First-principles data

formula	symmetry	system	method	remark	result
SnPb3SSe3	No. 1	neutral selenium-on-tin antisite defect (SeSn), vs. pure elements, 32 atoms/cell	HSE06	-	E_form 1.84 eV
ZrPbK2Te4	No. 10	substitutional lutetium on the zirconium site (LuZr), substituted fraction x = 1/4	HSE06	-	computed largest energy gap near the Fermi level 1.007 eV; computed ε(lowest unoccupied) − ε(highest occupied) 0.000 eV
Pd3Se (100)	No. 82	t_film = 12.6 Å	PET-OMAD-S (machine-learned potential)	doubtful: the cells may differ in a second way, such as a distortion that only some of them made, so their differences needn't come from the stated change	surface formation energy 0.84 J/m²
AlVO4	Pnc2	N substituting for O (next to 2 Al and 1 V), 1 in 16	DD-RSH-CAM	-	computed largest energy gap near the Fermi level 3.490 eV; computed ε(lowest unoccupied) − ε(highest occupied) 3.490 eV; net magnetic moment of the simulation cell (spin only) 1 Bohr magnetons; largest single-site spin moment (m_max) 0.753 Bohr magnetons
In5N2As2Sb	No. 8	neutral vacancy on the indium sublattice (VIn) (site 1 of 5), 30-atom supercell	PBEsol	doubtful: the result may have an error that comes from the set-up or the analysis	mean radial shift ⟨Δr⟩ of the defect's first neighbours (negative if inward) 0.459 Å
SnS	No. 11	substitutional selenium on the sulfur site (SeS), substituted fraction x = 1/16	HSE06	doubtful: it includes the strain energy of another functional's geometry	substitution energy 0.04 eV
Ir2Co4Pt	Imm2	-	r2SCAN	-	electronic DOS in a window of about ±0.2 eV centered on the Fermi energy 1.164 states/eV per atom; spin polarization ratio near the Fermi energy -33.08 %; largest single-site spin moment (m_max) 2.016 Bohr magnetons
Sn2Cu4AgPd	No. 6	neutral vacancy on the tin sublattice (VSn) (site 2 of 2), 32-atom supercell	HSE06	-	electronic DOS in a window of about ±0.4 eV centered on the Fermi energy 0.255 states/eV per atom
GaTi2C	No. 166	neutral gallium-on-carbon antisite defect (GaC), vs. pure elements, 28 atoms/cell	r²SCAN+SOC	doubtful: it includes the strain energy of another functional's geometry	E_form 4.91 eV
Cd4BeTe5 (100)	No. 44	t_film = 6.7 Å	r2SCAN	-	ionization potential (IP) 5.57 eV
Sn3Lu4GeO14	No. 166	-	r2SCAN	-	volume 12.1 Å3/atom
La5NiTe2	Pbam	-	PBEsol	-	electronic DOS in a window of about ±0.4 eV centered on the Fermi energy 1.189 states/eV per atom; Hill-averaged shear modulus G_H 21.99 GPa; polycrystalline Young's modulus (Hill) 57.83 GPa; isotropic Poisson ratio (VRH) 0.315; polycrystalline P-wave velocity 3.364 km s⁻¹; transverse sound velocity v_t of the polycrystalline aggregate 1.748 km s⁻¹
RbO3 (001)	No. 14	t_film = 3.7 Å	PBEsol	-	electron affinity (EA) 3.74 eV
La2NiIn10	I4/mmm	-	r2SCAN	-	a-axis length 4.730 Å; cell parameter along the c axis 30.23 Å
CaAsP2	No. 2	neutral vacancy on the phosphorus sublattice (VP) (3-fold site), 32-atom supercell	HSE06	-	computed largest energy gap near the Fermi level 0.318 eV; computed ε(lowest unoccupied) − ε(highest occupied) 0.000 eV
Ag3SiTe4	No. 31	-	PBEsol	-	electronic DOS in a window of about ±0.4 eV centered on the Fermi energy 0.488 states/eV per atom
Ga3Ta4Hf4Si	No. 3	-	r²SCAN+SOC	-	computed bandgap energy 0.00 eV
PdK2F6	No. 164	neutral palladium interstitial (Pd_{i}), 27-atom supercell	HSE06	-	computed ε(lowest unoccupied) − ε(highest occupied) 1.760 eV
Sn2AuPd8	No. 71	neutral palladium-on-tin antisite defect (PdSn), vs. pure elements, 33 atoms/cell	r²SCAN+SOC	doubtful: it includes the strain energy of another functional's geometry	E_form 2.45 eV
Bi2OSF2	Pmc21	(110) surface, 3.4 Å film	HISS+SOC	-	computed minimum direct energy gap 2.808 eV
InAgSe2	No. 166	substitutional copper on the silver site (CuAg), substituted fraction x = 1/7	PBEsol	-	electronic DOS in a window of about ±0.4 eV centered on the Fermi energy 0.383 states/eV per atom
Cu3Si	No. 59	substitutional silver on the copper site (AgCu) (site 1 of 2), substituted fraction x = 1/24	r2SCAN	-	substitution energy 0.85 eV
PbAlLaGe	No. 156	-	r2SCAN	-	volume 26.9 Å3/atom
Zn9Sc2Ca	No. 12	-	MACE-MPA-0 (machine-learned potential)	-	c44 39.36 GPa; isotropic Poisson ratio (VRH) 0.269; polycrystalline P-wave velocity 4.552 km s⁻¹; transverse sound velocity v_t of the polycrystalline aggregate 2.559 km s⁻¹; elastic-constant Debye temperature T_D 328.8 K